Computed values

MoAl5 [P6322] by r2SCAN → highest phonon frequency 420 cm-1, mean phonon frequency 262 cm-1, Debye temperature of the mean phonon frequency 502 K, widest phonon gap 0 cm-1, zero point energy 48.7 meV/atom, isochoric specific heat at 298 K 0.564 J/(g K)
FeIn2AlO6 [R3] by r²SCAN+U → highest phonon frequency 678 cm-1, highest longitudinal phonon frequency at gamma 671 cm-1, mean phonon frequency 371 cm-1, Debye temperature of the mean phonon frequency 712 K, widest phonon gap 20 cm-1, zero point energy 69.0 meV/atom
Ba5CrN5 [C2/m] by r²SCAN+rVV10 (remark: may be too low, without LO-TO splitting) → highest phonon frequency 847 cm-1
YTiO3F [C2/m] by r2SCAN → highest phonon frequency 845 cm-1, highest longitudinal phonon frequency at gamma 845 cm-1, mean phonon frequency 350 cm-1, Debye temperature of the mean phonon frequency 671 K, widest phonon gap 0 cm-1, zero point energy 65.0 meV/atom
orthorhombic perovskite CaZrO3 by r2SCAN → highest phonon frequency 770 cm-1, mean phonon frequency 324 cm-1, Debye temperature of the mean phonon frequency 622 K, widest phonon gap 157 cm-1, zero point energy 60.3 meV/atom, isochoric specific heat at 298 K 0.557 J/(g K)
ZrNF [P21/c] by r2SCAN → highest phonon frequency 829 cm-1, highest longitudinal phonon frequency at gamma 829 cm-1, mean phonon frequency 349 cm-1, Debye temperature of the mean phonon frequency 670 K, widest phonon gap 0 cm-1, zero point energy 64.9 meV/atom
NaCl-type LiI by r²SCAN+rVV10 → highest phonon frequency 313 cm-1, highest longitudinal phonon frequency at gamma 287 cm-1, mean phonon frequency 127 cm-1, Debye temperature of the mean phonon frequency 243 K, widest phonon gap 51 cm-1, zero point energy 23.5 meV/atom; vs experiment: Debye temperature 178 K (rocksalt, from elastic constants, low-temperature limit)
TlNdS2 [R-3m] by r²SCAN+rVV10 → highest phonon frequency 279 cm-1, highest longitudinal phonon frequency at gamma 279 cm-1, mean phonon frequency 140 cm-1, Debye temperature of the mean phonon frequency 268 K, widest phonon gap 27 cm-1, zero point energy 26.0 meV/atom
Sr2CuO2Cl2 [I4/mmm] by r2SCAN → highest phonon frequency 556 cm-1, highest longitudinal phonon frequency at gamma 553 cm-1, mean phonon frequency 214 cm-1, Debye temperature of the mean phonon frequency 411 K, widest phonon gap 0 cm-1, zero point energy 39.9 meV/atom
half-Heusler DyPtBi by r2SCAN (remark: may be too low, without LO-TO splitting) → highest phonon frequency 147 cm-1
Ba3Si4 [P42/mnm] by r2SCAN (remark: may be too low, without LO-TO splitting) → highest phonon frequency 449 cm-1
KYbSiS4 [P21] by r2SCAN (remark: may be too low, without LO-TO splitting) → highest phonon frequency 561 cm-1
BaMoF5 [C2/c] by r²SCAN+U → highest phonon frequency 594 cm-1, highest longitudinal phonon frequency at gamma 594 cm-1
KV2SbO8 [Pnma] by r2SCAN → highest phonon frequency 1062 cm-1, highest longitudinal phonon frequency at gamma 1062 cm-1, mean phonon frequency 391 cm-1, Debye temperature of the mean phonon frequency 750 K, widest phonon gap 205 cm-1, zero point energy 72.7 meV/atom
Mg3N2 [R-3c] by r2SCAN → highest phonon frequency 685 cm-1, highest longitudinal phonon frequency at gamma 685 cm-1, mean phonon frequency 385 cm-1, Debye temperature of the mean phonon frequency 739 K, widest phonon gap 0 cm-1, zero point energy 71.6 meV/atom
AuO [C2/c] by r2SCAN (remark: may be too low, without LO-TO splitting) → highest phonon frequency 646 cm-1
ordered CuIn0.5Al0.5Se1.5S0.5 [P1] by r2SCAN → highest phonon frequency 423 cm-1, highest longitudinal phonon frequency at gamma 423 cm-1, mean phonon frequency 175 cm-1, Debye temperature of the mean phonon frequency 336 K, widest phonon gap 36 cm-1, zero point energy 32.5 meV/atom
TbPS [Pnma] by r2SCAN → highest phonon frequency 425 cm-1, mean phonon frequency 213 cm-1, Debye temperature of the mean phonon frequency 409 K, widest phonon gap 41 cm-1, zero point energy 39.7 meV/atom, isochoric specific heat at 298 K 0.304 J/(g K)
La2MgRhO6 [P-1] by r2SCAN (remark: has imaginary modes; may be too low, without LO-TO splitting) → highest phonon frequency 699 cm-1
ErSCl [Pmmn] by r²SCAN+rVV10 → highest phonon frequency 358 cm-1, highest longitudinal phonon frequency at gamma 358 cm-1, mean phonon frequency 175 cm-1, Debye temperature of the mean phonon frequency 335 K, widest phonon gap 27 cm-1, zero point energy 32.5 meV/atom
CuSbTe2 [Pnma] by r²SCAN+rVV10 → highest phonon frequency 183 cm-1, mean phonon frequency 110 cm-1, Debye temperature of the mean phonon frequency 210 K, widest phonon gap 0 cm-1, zero point energy 20.4 meV/atom, isochoric specific heat at 298 K 0.220 J/(g K); vs experiment: CuSbTe2 (phase not stated): Debye temperature 175 K
ZnMnGeO4 [Pnma] by r²SCAN+U → highest phonon frequency 814 cm-1, highest longitudinal phonon frequency at gamma 814 cm-1, mean phonon frequency 344 cm-1, Debye temperature of the mean phonon frequency 659 K, widest phonon gap 138 cm-1, zero point energy 63.9 meV/atom
ZnIrTeO6 [P-31c] by r2SCAN (remark: may be too low, without LO-TO splitting) → highest phonon frequency 690 cm-1
RbIO2F2 [Pca21] by r2SCAN → highest phonon frequency 858 cm-1, highest longitudinal phonon frequency at gamma 858 cm-1, mean phonon frequency 257 cm-1, Debye temperature of the mean phonon frequency 494 K, widest phonon gap 256 cm-1, zero point energy 47.9 meV/atom